Simulation summary

* AgBi5S8 (F-43m): HSE06 cell volume per atom 28.0 Å3/atom